Crystal	Symmetry	System	Functional	N(E) within ~0.4 eV of EF [states/eV per atom]
BaAuIn2Ge	I4mm, No. 107	Cd substitutional on In (Cd_{In}), sublattice concentration 1/10	r²SCAN+D3(BJ)-ATM+SOC	0.334
Ca2Pt4ZnSn3	P-4m2, No. 115	-	DFT-HSE06	0.422
Au3Ag3Al2	P-62m, No. 189	neutral O in an interstitial position (O_{i}), 24 atoms per supercell	DFT (LDA)	0.209
mitrofanovite Pt3Te4	-	B substitutional on Te (B_{Te}) (site 2 of 2), sublattice concentration 1/16	DFT (LDA)	0.371